How well do first-principles methods describe GdFe4Al8 (I4/mmm)?

Lattice constant a
- lab: 8.75 Å (ThMn12 type, X-ray diffraction)
- calculated, PBE+U: 8.725 Å
- calculated, PBEsol: 8.637 Å

Lattice constant c
- lab: 5.01 Å (ThMn12 type, X-ray diffraction)
- calculated, PBE+U: 5.031 Å
- calculated, PBEsol: 4.965 Å